Simulation summary

DFT (PBEsol) gives the (010) facet of CaMnF6 (C2/m, no. 12) (8.6 Å film) a largest atomic spin magnetic moment of 2.460 μB.